We ran r2SCAN on HSE06 geometries on Ni on Si's site in 4H-SiC (P63mc) (4H polytype, charge -1, spin 3/2, on the hexagonal site of Si, about C3v symmetry, nucleus: C with 3 Si at 1.84 to 1.85 Å and 1 Ni at 1.99 Å, 1.99 Å from the atom with the most spin) (remark: in a test radical the isotropic part was over 25% off the all-electron value) and found that its isotropic ¹³C hyperfine coupling constant is 20.1 MHz and its axial component b of the carbon-13 hyperfine tensor (A∥ = a + 2b) is 5.82 MHz.
We ran DD-PBE0 on HSE06 geometries on Cl on a lattice site (ClC) in cubic diamond (C) (charge 0, spin 3/2, about C2v symmetry, nucleus: C with 4 C at 1.52 to 1.55 Å, 2.3 Å from the atom with the most spin, mean of 2 alike) (remark: the ground state is unsure) and found that its isotropic ¹³C hyperfine coupling constant is 9.07 MHz, its axial component b of the carbon-13 hyperfine tensor (A∥ = a + 2b) is 0.77 MHz and its Voronoi atomic spin population ρ is 0.022 electrons.